cubic Rb2NaMoF6 [Fm-3m] by DFT (r2SCAN) -> maximum local magnetic moment 1.70 Bohr magnetons, Js 0.00 T, FM stabilisation energy against the most favourable competing order 0.0 meV per magnetic atom
FeNi3 [R-3m] by DFT (r2SCAN) -> maximum local magnetic moment 3.18 Bohr magnetons, Js 1.41 T, modulus of the electron spin polarization P(EF) 52 %, FM stabilisation energy against the most favourable competing order 69 meV per magnetic atom [observed: FeNi3 (Cu3Au (L1_2) type, ordered, Pm-3m): saturation magnetisation 1.265 T (298 K); FeNi3 (phase not stated): ordered moment 2.91 μB (for Fe)]